Within r2SCAN meta-GGA, MgZnO2 (space group Pmc21) (-1.6% uniaxial strain along [100]) is found to have a computed band gap of 2.6 eV. Experimentally, Mg0.5Zn0.5O (alloy) has a band gap of 4.5 eV (film). Within r2SCAN meta-GGA, Ag5In4Sn (space group Cm) is found to have an enthalpy of formation of 0.0 eV/atom.